Within r2SCAN, hexagonal Ti₆IrTe₂ in No. 189 is found to have an Im ε_inter at ħω = 0.5 eV of 61, an Im ε_inter at ħω = 0.75 eV of 45, an Im ε_inter at ħω = 1 eV of 43, an Im ε_inter at ħω = 1.25 eV of 37, an Im ε_inter at ħω = 1.5 eV of 29 and an Im ε_inter at ħω = 2 eV of 23.

Within r2SCAN, orthorhombic Pd₃GeSe in No. 26 is found to have an Im ε_inter at ħω = 0.5 eV of 68, an Im ε_inter at ħω = 0.75 eV of 43, an Im ε_inter at ħω = 1 eV of 35, an Im ε_inter at ħω = 1.25 eV of 31, an Im ε_inter at ħω = 1.5 eV of 26 and an Im ε_inter at ħω = 2 eV of 18.

Ba3Pd6In5 in Immm was studied in r2SCAN, where its Im ε_inter at ħω = 3 eV equals 9.9 and its Im ε_inter at ħω = 5 eV equals 4.0.

Cu5Al in Amm2 was studied in r2SCAN, where its Im ε_inter at ħω = 3 eV equals 7.6 and its Im ε_inter at ħω = 5 eV equals 6.8.

monoclinic Ca₅Au₂ in No. 15 was studied in r2SCAN, where its Im ε_inter at ħω = 0.5 eV equals 78, its Im ε_inter at ħω = 0.75 eV equals 38, its Im ε_inter at ħω = 1 eV equals 23, its Im ε_inter at ħω = 1.25 eV equals 18, its Im ε_inter at ħω = 1.5 eV equals 14 and its Im ε_inter at ħω = 2 eV equals 9.0.

Within r2SCAN, tetragonal SrGdFe₄C₄ in No. 123 is found to have an Im ε_inter at ħω = 3 eV of 7.7 and an Im ε_inter at ħω = 5 eV of 8.4.

tetragonal Fe₃CuAl₄ in No. 123 was studied in r2SCAN, where its Im ε_inter at ħω = 3 eV equals 11 and its Im ε_inter at ħω = 5 eV equals 11.

Within r2SCAN, tetragonal ordered CaMg₀.₅Zn₀.₅ in No. 123 is found to have an Im ε_inter at ħω = 0.5 eV of 24, an Im ε_inter at ħω = 0.75 eV of 7.9, an Im ε_inter at ħω = 1 eV of 3.9, an Im ε_inter at ħω = 1.25 eV of 3.0, an Im ε_inter at ħω = 1.5 eV of 9.6 and an Im ε_inter at ħω = 2 eV of 10.

tetragonal La₂Zn₄GaGe₃ in No. 115 was studied in r2SCAN, where its Im ε_inter at ħω = 0.5 eV equals 41, its Im ε_inter at ħω = 0.75 eV equals 41, its Im ε_inter at ħω = 1 eV equals 34, its Im ε_inter at ħω = 1.25 eV equals 33, its Im ε_inter at ħω = 1.5 eV equals 29 and its Im ε_inter at ħω = 2 eV equals 25.

Within r2SCAN, monoclinic Ta₆W in No. 12 is found to have an Im ε_inter at ħω = 3 eV of 16 and an Im ε_inter at ħω = 5 eV of 15.

Within r2SCAN, monoclinic NiGe in No. 12 is found to have an Im ε_inter at ħω = 3 eV of 11 and an Im ε_inter at ħω = 5 eV of 14.

ZnInGa in C2/m was studied in r2SCAN, where its Im ε_inter at ħω = 3 eV equals 8.9 and its Im ε_inter at ħω = 5 eV equals 1.6.

Within r2SCAN, Eu4N2HBr in R-3m is found to have an Im ε_inter at ħω = 0.5 eV of 17, an Im ε_inter at ħω = 0.75 eV of 13, an Im ε_inter at ħω = 1 eV of 7.1, an Im ε_inter at ħω = 1.25 eV of 5.9, an Im ε_inter at ħω = 1.5 eV of 3.7 and an Im ε_inter at ħω = 2 eV of 1.8.

Within r2SCAN, Ca7Ge3N2 in Cmmm is found to have an Im ε_inter at ħω = 3 eV of 9.7 and an Im ε_inter at ħω = 5 eV of 5.7.

Within r2SCAN, SnNb6S8 in P-3 is found to have an Im ε_inter at ħω = 3 eV of 11 and an Im ε_inter at ħω = 5 eV of 11.

Within r2SCAN, orthorhombic ZrGaGe in No. 63 is found to have an Im ε_inter at ħω = 0.5 eV of 38, an Im ε_inter at ħω = 0.75 eV of 27, an Im ε_inter at ħω = 1 eV of 23, an Im ε_inter at ħω = 1.25 eV of 19, an Im ε_inter at ħω = 1.5 eV of 18 and an Im ε_inter at ħω = 2 eV of 20.